r²SCAN run on AgAuRhY (No. 47) finished: DOS within ~0.2 eV of EF = 0.116 states/eV per atom, free-carrier plasma energy averaged over all directions = 3.436 eV, (ρλ)_avg over directions = 37.16 10⁻¹⁶ Ω m²
PBEsol run on ordered Cd0.5Zn0.5S0.5Se0.5 (No. 31) finished: volume = 23.5 Å³ per atom